Simulation summary

With GW (G₀W₀@PBE), we obtain for tetragonal perovskite PbTiO3 a calculated band gap Eg of 3.40 eV. With SevenNet-l3i5 (machine-learned potential), we obtain for cubic MnCoS (P-43m, no. 215) a bulk modulus of 159 GPa.